Calculated properties

| Crystal | Case | Theory | Remark | Molecular E_ads, negative for exothermic adsorption [eV] |
|---|---|---|---|---|
| amorphous HfO2 with 6.7 OH per nm² | Si3H8 adsorbed, 1.19 nm² cell | r²SCAN+rVV10 | not checked against measurements; one patch of a glass that a learned potential made | -0.77 |